Formula; System; Functional; Remark; ⁸⁷Sr quadrupolar coupling constant CQ [MHz]; ∫(ρ↑ − ρ↓) dV over the atom's Voronoi cell [electrons]
antiferrodistortive TiSrO3; Na(Sr)-Sc(Ti) associate, charge -1, spin 1/2, about C1 symmetry, nucleus: Sr with 12 O at 2.63 to 2.88 Å, 2.87 Å from the atom with the most spin; PBEsol on HSE06 geometries; "this charge is never the stable one; some of the distortion may be the host's own"; 8.11; -0.001